With HSE06, we obtain for Cu1 Li1 Sn2 Te3 (space group R3m) a theoretical electronic band gap of 0.70 eV.